Formula & Space group & Case & Functional & Remark & Result \\
\hline
the reaction CHCHO* → HCO* + CH* on Ru(10-15) & - & - & harmonic transition-state theory on optB88-vdW//rev-vdW-DF2 & the same calculation in rev-vdW-DF2 missed its lab check on barriers & base-10 logarithm of the forward reaction rate constant in s⁻¹ at 200 °C 5.2; base-10 logarithm of the forward reaction rate constant in s⁻¹ at 300 °C 6.5; base-10 logarithm of the forward reaction rate constant in s⁻¹ at 400 °C 7.5; 300 °C reverse rate constant per site at unit coverages, log10(k/s⁻¹) 2.8 \\
P21/c Hf$_{0.75}$Zr$_{0.25}$O$_{2}$ with 6.25% of the cations replaced by Ga, charge-balanced by O vacancies at 1.56% site concentration & - & stress-free, one quasi-random Hf23Zr7Ga2O63 cell & DFT-LDA & not checked against measurements & smallest pseudocubic lattice constant 5.058 Å; intermediate pseudo-cubic cell parameter 5.119 Å; largest of the three pseudocubic cell lengths 5.228 Å \\
amorphous In-Ga-Zn-O (In:Ga:Zn = 1:3:2) & - & Ga atom (bonded to 4 O; 3.14 Å from the defect) at an O vacancy holding two H (charge 0; as two H on metals; the missing O was bonded to 1 In, 1 Ga and 2 Zn; nearest metals Zn at 1.7 Å, Ga at 1.9 Å, Zn at 2.3 Å, In at 2.4 Å and Zn at 3.5 Å) & HSE06 on r2SCAN geometries & such values missed their lab check; a learned potential made the glass & quadrupole interaction constant C_Q of the ⁷¹Ga nucleus 17.7 MHz \\
O at the Σ5 (310)[001] symmetric tilt grain boundary in fcc Ir & - & one solute atom per 0.94 nm² & RPBE & only its sign in r2SCAN was checked against measurements & solute-induced change in the work of separation per solute atom in the Rice-Wang model, solute staying where cleavage leaves it (negative = embrittling) -2.17 eV \\
low-density a-InGaZnO$_{4}$ model with ρ = 5.53 g·cm⁻³ & - & O atom (bonded to 2 In and 2 Ga at 1.87 to 2.60 Å), defect-free, quenched sample 2 & r2SCAN with semicore states & such values missed their lab check; a learned potential made the glass & oxygen-17 quadrupolar coupling C_Q 4.71 MHz \\
amorphous Ga$_{2}$O$_{3}$ (a-Ga$_{2}$O$_{3}$) & - & O atom (bonded to 3 Ga; 2.65 Å from the defect) at interstitial H (charge -1; as a hydroxyl; nearest metals Ga at 2.5 Å, Ga at 2.5 Å, Ga at 2.8 Å, Ga at 3.0 Å and Ga at 3.0 Å) & DFT (r2SCAN) & not checked against measurements; a learned potential made the glass; metals trap two of the electrons, and in HSE06 such forms are almost never as stable as charge +1; includes a lasting rearrangement of the glass; without the cell's charged background, about 0.2 eV higher per unit of positive charge; with the core hole its sign may differ & initial-state contribution to the O 1s binding energy shift from the average over O atoms in the defect-free film -0.88 eV; defect-induced initial-state shift in the O 1s binding energy of the same atom -0.46 eV \\
the gas-phase dissociation CuCp⁻ → Cu⁻ + Cp & - & - & ωB97M-V//ωB97X-D3(BJ) & not checked against measurements; a structure keeps a stray imaginary mode & 0 K dissociation energy 2.01 eV \\
zinc-blende GaAs & F-43m & B on Ga's site next to a vacancy of As, in its lowest form at each charge & hybrid DFT (HSE06) & a charge isn't stable at this strain & charge transition level ε(+3/+1) relative to the VBM at -2% biaxial strain in the (001) plane, most favorable defect orientation -0.139 eV \\
an extra Al atom in amorphous Ru37Ta37N26 & - & relaxed from the largest voids, mean over sites & DFT (r2SCAN) & not checked against measurements; a learned potential made the glass & incorporation energy with respect to bulk Al 0.01 eV \\
HfZrO$_{4}$ & No. 7 & Hf vacancy next to interstitial H (V$_\text{Hf}$–H$_\text{i}$), polar orthorhombic phase, Hf and Zr in alternate (001) planes, charge -3, C1 symmetry, local vibrational mode: the highest of 2, mainly a stretch of O-H & DFT (r2SCAN) & - & harmonic wavenumber ν̃ 3711 cm-1; ω$_{harm}$ (defect H → D) 2702 cm-1; harmonic vibrational frequency with ¹⁸O substituted for ¹⁶O at an O site 0.97 Å from the defect H atom 3699 cm-1 \\
coincidence interface of Ru(0001) with bcc Ta(110) & - & matched at 6:5 surface cells, rotated by 19.5°, Ta strained by 0.2% and -1.8% & DFT (PBEsol) & not checked against measurements; an idealized interface & energy per unit area to cleave the Ru just behind its interfacial layer 5.26 J/m² \\
L12 PtCu$_{3}$ & - & r2SCAN structure & LAK + Boltzmann transport with a constant relaxation time & the same calculation in r2SCAN missed its lab check on Hall coefficients for a constant mean free path; the mean Hall coefficient's sign depends on the scattering that is assumed & weak-field ordinary Hall coefficient at 295 K -0.497 ×10⁻¹⁰ m³/C \\